| compound | system | functional | remark | shift of the onset of the O K-edge absorption (relative to the same atom without the defect) [eV] | shift of the centroid of the O K-edge absorption (relative to the same atom without the defect) [eV] |
|---|---|---|---|---|---|
| amorphous InGaZnO4 quenched at 3 K/ps | O atom (of a hydroxyl; neighbours Ga at 1.84 Å (which has 4 O), Zn at 2.02 Å (5 O); H at 0.983 Å; 0.98 Å from the defect) at interstitial H (charge +1; as a hydroxyl; nearest metals Ga at 2.4 Å, Zn at 2.5 Å, In at 2.9 Å, Zn at 3.0 Å and Ga at 3.3 Å) | LAK with a full core hole on r2SCAN geometries | such values missed their lab check; a learned potential made the glass | 2.32 | 1.27 |
| amorphous In-Ga-Zn oxide (In:Ga:Zn = 3:2:1) | O atom (of a hydroxyl; neighbours Ga at 1.97 Å (which has 5 O), In at 2.22 Å (6 O), In at 2.47 Å (6 O); H at 0.975 Å; 0.97 Å from the defect) at interstitial H (charge +1; as a hydroxyl; nearest metals Ga at 2.4 Å, In at 2.6 Å, Ga at 2.7 Å, Ga at 2.7 Å and In at 3.2 Å) | r2SCAN with half a core hole | such values missed their lab check; a learned potential made the glass | 2.40 | 1.39 |
| amorphous In-Ga oxide (In:Ga = 3:1) | O atom (of a hydroxyl; neighbours In at 2.25 Å (which has 6 O), In at 2.25 Å (6 O), In at 2.63 Å (6 O); H at 0.972 Å; 0.97 Å from the defect) at interstitial H (charge +1; as a hydroxyl; nearest metals Ga at 2.5 Å, In at 2.5 Å, In at 2.6 Å, In at 2.6 Å and In at 3.1 Å) | LAK with a full core hole on r2SCAN geometries | such values missed their lab check; a learned potential made the glass | 2.29 | 1.06 |
| amorphous oxide of Ga and Zn in the atomic ratio 5:1 | O atom (neighbours Ga at 1.86 Å (which has 4 O), Ga at 1.86 Å (4 O), Ga at 1.97 Å (4 O); 2.4 Å from the defect) at an O vacancy (charge 0; the missing O was bonded to 3 Ga; nearest metals Ga at 1.4 Å, Ga at 1.6 Å, Ga at 2.0 Å, Ga at 2.8 Å and Zn at 3.1 Å) | LAK with a full core hole on r2SCAN geometries | such values missed their lab check; a learned potential made the glass | -0.20 | -0.12 |